Compound  Symmetry  Case  Theory  Remark  Result
monoclinic HfO₂  -  substitutional Rh on the Hf site (RhHf), charge state 0, total spin 1/2, approximate point group C1  r2SCAN on HSE06 geometries  -  total hafnium spin population 0.01 electrons; total oxygen spin population 0.29 electrons; total rhodium spin population 0.70 electrons
hafnon (HfSiO₄)  -  substitutional P on the Si site neighboring substitutional Ti on the Hf site (PSi–TiHf), charge state -2, total spin 1/2, approximate point group C1  PBEsol on HSE06 geometries  -  total hafnium spin population 0.02 electrons; total oxygen spin population 0.08 electrons; total phosphorus spin population 0.00 electrons; total silicon spin population 0.00 electrons; total titanium spin population 0.90 electrons
ordered Hf₀.₅Zr₀.₅O₂  Pc, no. 7  substitutional Y on the Zr site neighboring substitutional Y on the Zr site (YZr–YZr), polar orthorhombic, layer-by-layer Hf/Zr ordering on (001), defect charge -1, total spin 1/2, defect point group ≈ C1  r2SCAN on HSE06 geometries  this charge is never the stable one  total hafnium spin population -0.03 electrons; total oxygen spin population 1.04 electrons; total yttrium spin population 0.00 electrons; total zirconium spin population -0.01 electrons
alpha-quartz SiO2  P3221  Hf on Si's site next to P on Si's site, charge 0, spin 1/2, about C1 symmetry  DD-PBE0 on HSE06 geometries  this charge is never the stable one  total hafnium spin population 0.00 electrons; total oxygen spin population 0.41 electrons; total phosphorus spin population 0.56 electrons; total silicon spin population 0.02 electrons